First-principles data

Q: What does GGA-PBEsol give for Ga2GeSiO7 (Cm, No. 8)?
A: The ΔEf is -2.11 eV per atom.

Q: What does MACE-MPA-0 (machine-learned potential) give for VMo3S6Se2 (Pm, No. 6) (remark: doubtful: it includes the strain energy of another functional's geometry)?
A: The ΔEf is -0.80 eV per atom.

Task: estimate the GGA-PBEsol result for MnVO4 (Cmmm, No. 65) (remark: doubtful).
Answer: ΔEf -2.19 eV per atom

Q: What does r2SCAN+SOC give for TaNbW2 (P2/m) (remark: doubtful: it includes the strain energy of another functional's geometry)?
A: The ΔEf is -0.04 eV per atom.

Q: What does MACE-MPA-0 (machine-learned potential) give for ScBN2 (P-6m2, No. 187) (remark: doubtful: it includes the strain energy of another functional's geometry)?
A: The ΔEf is 0.00 eV per atom.

Q: What does GGA-PBEsol give for ZrZn3 (I4/mmm, No. 139)?
A: The ΔEf is -0.23 eV per atom.

Task: estimate the GGA-PBE result for RbBr3 (I4/mmm, No. 139).
Answer: ΔEf -0.77 eV per atom
In experiments on RbBr3 (Pnma), the formation enthalpy is -100 kcal/mol (298 K).

Task: estimate the SevenNet-l3i5 (machine-learned potential) result for CoPtAgAl (P4mm, No. 99).
Answer: ΔEf -0.15 eV per atom

Q: What does PET-MAD-S 1.6 (machine-learned potential) give for Sn2Ge2SeTe3 (Cm, No. 8)?
A: The ΔEf is -0.17 eV per atom.

Task: estimate the GGA-PBE result for KLaHf2O6 (Amm2, No. 38) (remark: doubtful: it includes the strain energy of another functional's geometry).
Answer: ΔEf -3.33 eV per atom

Task: estimate the PW91 result for NaNbO2 (P3m1, No. 156).
Answer: ΔEf -1.79 eV per atom

Task: estimate the rev-vdW-DF2 result for Ga2B2N3Sb (Pmm2, No. 25).
Answer: ΔEf 0.21 eV per atom

Q: What does DFT-LDA give for Co2NiSi6 (P-3m1, No. 164)?
A: The ΔEf is -0.59 eV per atom.

Q: What does GGA-PBEsol give for Ta3Nb3C2N4 (P-3m1, No. 164)?
A: The ΔEf is -0.96 eV per atom.

Task: estimate the PBE+U result for Gd4Rh4Si3 (C2/c, No. 15).
Answer: ΔEf -0.96 eV per atom

Q: What does DFT-LDA give for Mg2Zn3S4Se (R3m, No. 160) (remark: doubtful: it includes the strain energy of another functional's geometry)?
A: The ΔEf is -1.07 eV per atom.